Within SCAN, orthorhombic TiTaNbN$_3$ (Imm2, no. 44) (+3.6% shear deformation between [010] and [100]) is found to have a calculated electronic band gap of 0.00 eV. Within PBEsol, monoclinic HfZrNb$_2$O$_8$ (P2, no. 3) (constrained to the HfZrTi$_2$O$_8$ lattice) is found to have a calculated electronic band gap of 0.00 eV.